{"formula": "C11b MoSi2(110) / 4 atomic planes of bcc Ta(110) / C11b MoSi2(110) junction", "case": "lowest layer named first, shared in-plane supercell holding 3:7:3 surface cells, peak strain 2.1%, angle between close-packed rows across the lower interface 6°, across the upper 6°", "xc": "RPBE", "remark": "the same calculation in r2SCAN missed its lab check; an idealized interface", "Dupré work of adhesion WA between Ta and the MoSi2 on top of it [J m⁻²]": 3.84}
{"formula": "β-Ga2O3 (C2/m) with H on 2.78% of the O sites (1.6×10²¹ cm⁻³)", "case": "periodic array of neutral dopants, site beside 3 Ga (1 of them tetrahedral), at the undoped r2SCAN lattice, site symmetry m, no spin-orbit coupling", "xc": "HSE06 on r2SCAN geometries", "remark": "this method missed its lab check; another form is close in energy, and other methods may prefer it", "m*_opt along a (rigid-band model of the undoped host at the same electron density) [m₀]": 0.482, "b-axis optical mass m*_opt (undoped host, rigid bands, same electron concentration) [m₀]": 0.460, "m*_opt ⊥ ab (rigid-band model of the undoped host at the same electron density) [m₀]": 0.457}
{"formula": "α-cristobalite SiO2(101) surface with 4.9 single silanols/nm²", "case": "etch step (*NH)(*O)2SiF + HF(g) + HF(g) → (*NH)(*O)SiF2 + *OH + HF(g) (HF breaking the Si-O back bond, with a second HF as the proton's relay; NH in place of one of the site's O neighbours), simulation cell of 1.63 nm²", "xc": "HSE06-D3(BJ)//r2SCAN+rVV10", "remark": "not checked against measurements; a better way to the gas may need less", "energy required to desorb the volatile reaction product [eV]": 0.47}
{"formula": "an O vacancy with added 2 F near the interface of amorphous HfO2 on amorphous InGa3Zn2O8", "case": "5.8 Å into the amorphous HfO2 from interface 1", "xc": "DFT-r2SCAN", "remark": "one site in one model; a lower structure may be missing; not checked against measurements", "binding energy against dissociation into 2 free F atoms (positive = bound), at EF = EV of amorphous InGa3Zn2O8 [eV]": 5.59, "energy required to remove 2 F as free atoms, with EF at the mid-gap of amorphous InGa3Zn2O8 [eV]": 7.30, "energy required to remove 2 F as free atoms, with EF at the CBM of amorphous InGa3Zn2O8 [eV]": 9.01}